RPBE ΔSCF on r2SCAN+rVV10 geometries run on bare Cu(111), C atom (in C5H5Ru; bonded to H, 2 C and Ru; one of 5 alike) of the adsorbed product of the step RuCp2 → Ru(C5H5)* + C5H5*, coverage 1.14 per nm² (remark: its lab check passed, but had no case like this; the product may have lower forms) finished: C 1s binding energy (referenced to the Fermi level, calibrated to one measured line) = 284.55 eV
GGA-PBEsol run on diamond-cubic Ge in Fd-3m, interstitial Ca, in the lowest form on its migration path (remark: the same calculation in r2SCAN missed its lab check) finished: relaxation volume for q = +2, E_F at the VBM = 29.2 Å3, defect relaxation volume in charge state +2 at E_F = E_CBM = 43.4 Å3